DFT results

compound & system & theory & remark & ∫(ρ↑ − ρ↓) dV over the atom's Voronoi cell [electrons] \\
\hline
ferroelectric orthorhombic HfO$_{2}$ & tantalum substituting for hafnium ($\mathrm{Ta_{Hf}}$), charge 0, spin 1/2, about C1 symmetry, nucleus: Hf with 7 O at 2.04 to 2.25 Å, 3.52 Å from the atom with the most spin & DD-PBE0 on HSE06 geometries & the electron may be partly the host's own & 0.002 \\